Computed values

With r2SCAN, we obtain for a neutral mercury vacancy ($\mathrm{V_{Hg}}$) (site 1 of 4) in Hg$_8$STe$_7$ in Fmm2 (32-atom cell) an average outward breathing displacement of the defect's nearest neighbours of -0.211 Å and a maximum displacement of a host atom from its unrelaxed position of 0.402 Å.

With r2SCAN, we obtain for a neutral sulfur vacancy ($\mathrm{V_{S}}$) (site 3 of 4) in Cd$_5$S$_4$Te$_2$Zn in P3m1 (36-atom cell) an average outward breathing displacement of the defect's nearest neighbours of -0.381 Å and a maximum displacement of a host atom from its unrelaxed position of 0.454 Å.

With r2SCAN, we obtain for a neutral nickel vacancy ($\mathrm{V_{Ni}}$) (next to 2 Au and 6 Sn) in Au$_2$CuNi$_3$Sn$_6$ in P-3m1 (36-atom cell) an average outward breathing displacement of the defect's nearest neighbours of -0.031 Å and a maximum displacement of a host atom from its unrelaxed position of 0.048 Å.

Calculations on a neutral Sn-on-Te antisite in Y10Sn3Te3 in P-62m (32-atom cell) with r2SCAN yield an average outward breathing displacement of the defect's nearest neighbours of -0.011 Å and a maximum displacement of a host atom from its unrelaxed position of 0.050 Å.

With r2SCAN, we obtain for a neutral In vacancy in NbMn4In in F-43m (24-atom cell) an average outward breathing displacement of the defect's nearest neighbours of 0.002 Å and a maximum displacement of a host atom from its unrelaxed position of 0.047 Å.

Calculations on a neutral tin vacancy ($\mathrm{V_{Sn}}$) (site 1 of 4) in Ge$_5$Sn$_2$ in P1 (28-atom cell) with r2SCAN yield an average outward breathing displacement of the defect's nearest neighbours of -0.730 Å and a maximum displacement of a host atom from its unrelaxed position of 2.333 Å.

Calculations on a neutral rhodium vacancy ($\mathrm{V_{Rh}}$) (14-fold site) in P$_2$Rh$_5$Y$_2$ in P4/mmm (36-atom cell) with r2SCAN yield an average outward breathing displacement of the defect's nearest neighbours of 0.005 Å and a maximum displacement of a host atom from its unrelaxed position of 0.028 Å.

Calculations on a neutral copper vacancy ($\mathrm{V_{Cu}}$) (site 2 of 2) in Cu$_3$F$_4$H$_2$O$_2$ in P2$_1$/c (44-atom cell) with r2SCAN (remark: not the ground state) yield an average outward breathing displacement of the defect's nearest neighbours of 0.221 Å and a maximum displacement of a host atom from its unrelaxed position of 0.456 Å.

Calculations on a neutral indium vacancy ($\mathrm{V_{In}}$) (site 6 of 6) in Al$_2$In$_6$P$_7$Sb in R3m (48-atom cell) with r2SCAN yield an average outward breathing displacement of the defect's nearest neighbours of -0.170 Å and a maximum displacement of a host atom from its unrelaxed position of 0.252 Å.

Calculations on a neutral arsenic vacancy ($\mathrm{V_{As}}$) (8-fold site) in As$_3$RbZn$_4$ in P4/mmm (32-atom cell) with r2SCAN yield an average outward breathing displacement of the defect's nearest neighbours of -0.256 Å and a maximum displacement of a host atom from its unrelaxed position of 0.281 Å.

With r2SCAN, we obtain for a neutral antimony vacancy ($\mathrm{V_{Sb}}$) (site 1 of 7) in Ga$_6$InSb$_7$ in P1 (28-atom cell) an average outward breathing displacement of the defect's nearest neighbours of -0.309 Å and a maximum displacement of a host atom from its unrelaxed position of 1.081 Å.

With r2SCAN, we obtain for a neutral tin antisite on the gold site ($\mathrm{Sn_{Au}}$) in Au$_4$SnSr in F-43m (24-atom cell) an average outward breathing displacement of the defect's nearest neighbours of 0.011 Å and a maximum displacement of a host atom from its unrelaxed position of 0.097 Å.

Calculations on a neutral Pd vacancy in Sc4CoPd2Zn in R-3m (32-atom cell) with r2SCAN yield an average outward breathing displacement of the defect's nearest neighbours of -0.025 Å and a maximum displacement of a host atom from its unrelaxed position of 0.151 Å.

With r2SCAN, we obtain for a neutral gold vacancy ($\mathrm{V_{Au}}$) (site 3 of 3) in Au$_5$Ca$_6$Cu in Cmmm (36-atom cell) an average outward breathing displacement of the defect's nearest neighbours of 0.024 Å and a maximum displacement of a host atom from its unrelaxed position of 0.035 Å.

With r2SCAN, we obtain for a neutral iridium vacancy ($\mathrm{V_{Ir}}$) in Cr$_2$Ir in Fd-3m (24-atom cell) an average outward breathing displacement of the defect's nearest neighbours of -0.018 Å and a maximum displacement of a host atom from its unrelaxed position of 0.034 Å.

Calculations on a neutral iridium vacancy ($\mathrm{V_{Ir}}$) in Ir$_2$MoRu$_4$W in Amm2 (32-atom cell) with r2SCAN yield an average outward breathing displacement of the defect's nearest neighbours of -0.024 Å and a maximum displacement of a host atom from its unrelaxed position of 0.054 Å.